Compound; Space group; Case; Method; Result
As1 Au2 Bi1 Sr2; Amm2, no. 38; -; DFT (PBEsol); "lattice parameter a 8.538 angstrom; b-axis length 4.648 angstrom; unit-cell edge length c 8.077 angstrom; density 8.839 g/cm^3; average nearest-neighbor distance 2.904 angstrom; As–neighbour distance averaged over the 3 closest atoms 2.688 angstrom"
tantalum(IV) selenide; -; two-dimensional structure; DFT (PBE); "lattice parameter a 3.502 angstrom; geometric thickness (center to center of the outermost atoms) 3.302 angstrom"
cadmium metastannate; R32, no. 155; -; DFT (PBEsol); "lattice parameter a 5.572 angstrom; unit-cell edge length c 14.41 angstrom"
ZrSe2; P21/c; -; DFT (r2SCAN); "lattice parameter a 6.454 angstrom; b-axis length 6.720 angstrom; unit-cell edge length c 6.682 angstrom"
Cd2 Ga3 In1 O8; R-3m, no. 166; -; DFT (PBEsol); "lattice parameter a 6.133 angstrom; unit-cell edge length c 15.55 angstrom"
Ga5AlSb6; P2; -; DFT (r2SCAN); "lattice parameter a 6.142 angstrom; b-axis length 6.145 angstrom; unit-cell edge length c 9.710 angstrom"
titanium nickel stannide; I-4m2, no. 119; with +0.75% equibiaxial strain applied parallel to (001); DFT (PBE); "lattice parameter a 4.238 angstrom; unit-cell edge length c 5.920 angstrom"
Si4 Ta1 W1; Cmmm, no. 65; tantalum-site titanium (Ti_Ta), 1 in every 6 substituted; DFT (PBEsol); "lattice parameter a 4.562 angstrom; b-axis length 7.966 angstrom; unit-cell edge length c 4.558 angstrom; average bond length at the dopant site (10 nearest neighbors) 2.622 angstrom; change in cell volume per atom -0.331 %"
C2 Si1 Zr1; P63mc, no. 186; -; DFT (PBEsol); "lattice parameter a 3.286 angstrom; unit-cell edge length c 11.24 angstrom; density 4.531 g/cm^3; average nearest-neighbor distance 1.971 angstrom; shortest interatomic distance 1.898 angstrom"
L12 PtCu3; -; platinum-site lead (Pb_Pt), Pb doping level: 25%; DFT (PBE); "lattice parameter a 3.786 angstrom; average bond length at the dopant site (12 nearest neighbors) 2.746 angstrom; change in cell volume per atom 4.570 %"
Ge3 Si5; P-43m, no. 215; silicon-site arsenic (As_Si) (next to 4 Si), 1 in every 40 substituted; DFT (PBE); "lattice parameter a 5.566 angstrom; average bond length at the dopant site (4 nearest neighbors) 2.456 angstrom; change in cell volume per atom 0.023 %"
Mo3 Nb1 Se8; P-6m2, no. 187; -; PBE+D3(BJ); "lattice parameter a 3.313 angstrom; unit-cell edge length c 25.32 angstrom"
Al4 Cu1 Zn1; I422, no. 97; -; DFT (PBEsol); "lattice parameter a 6.089 angstrom; unit-cell edge length c 4.911 angstrom; density 4.320 g/cm^3; average nearest-neighbor distance 2.558 angstrom; Cu–neighbour distance averaged over the 10 closest atoms 2.578 angstrom"
In2NSb; R3m; -; DFT (PBEsol); "lattice parameter a 3.873 angstrom; unit-cell edge length c 21.60 angstrom; density 6.487 g/cm^3; average nearest-neighbor distance 2.338 angstrom; shortest interatomic distance 2.146 angstrom"
NiAs-type zirconium monotelluride; -; zirconium-site hafnium (Hf_Zr), 1 in every 18 substituted; DFT (PBEsol); "lattice parameter a 3.695 angstrom; unit-cell edge length c 7.858 angstrom; average bond length at the dopant site (6 nearest neighbors) 2.891 angstrom; change in cell volume per atom -0.163 %"
Al6 Co1 Ni3 Ru2; Cmmm, no. 65; -; DFT (PBE); "lattice parameter a 4.166 angstrom; b-axis length 12.49 angstrom; unit-cell edge length c 5.777 angstrom; density 6.617 g/cm^3; average nearest-neighbor distance 2.505 angstrom; shortest interatomic distance 2.482 angstrom"